Formula & Space group & Theory & Result & measured \\
\hline
Ba2CdSeO6 & Fm-3m & HSE06 hybrid DFT & net moment 0.0 μB/atom & - \\
BC2N & R3m & r2SCAN+rVV10 & shear modulus 463 GPa; Young's modulus 1010 GPa & BC2N (cubic (c-BC2N)): shear modulus = 238 GPa (polycrystal, nanostructure, nanocrystalline, Brillouin scattering) \\
hexagonal Co2Fe3Ca & P6/mmm & r2SCAN meta-GGA & net moment 1.9 μB/atom & - \\
(111) tetragonal Al2CoFe surface & I4/mmm & r2SCAN meta-GGA & surface energy 2.4 J/m2 & - \\